First-principles data

Calculations on BaLaRe2N6 (P4/mmm) with r2SCAN yield a mean atomic volume of 12.5 Å³ per atom. Calculations on rhombohedral SnZrSe<sub>3</sub> (R-3, No. 148) with r2SCAN+rVV10 yield a mean atomic volume of 27.4 Å³ per atom. With r2SCAN, we obtain for cubic GaZn<sub>2</sub>Cu (Fm-3m, No. 225) a mean atomic volume of 14.1 Å³ per atom. Calculations on monoclinic titanium tritelluride (P2<sub>1</sub>/m, No. 11) with vdW-DF3-opt2 yield a mean atomic volume of 26.7 Å³ per atom. With r2SCAN, we obtain for GaTi<sub>3</sub>C<sub>2</sub> MAX phase a mean atomic volume of 12.5 Å³ per atom. Calculations on cubic ZnOs<sub>2</sub>W (Fm-3m, No. 225) with HSE06 yield a mean atomic volume of 14.3 Å³ per atom. With r2SCAN+rVV10, we obtain for rhombohedral tungsten sulfoselenide (R3m, No. 160) a mean atomic volume of 19.3 Å³ per atom. With HSE06, we obtain for KLaCu2B2S6 (P1) a mean atomic volume of 22.5 Å³ per atom.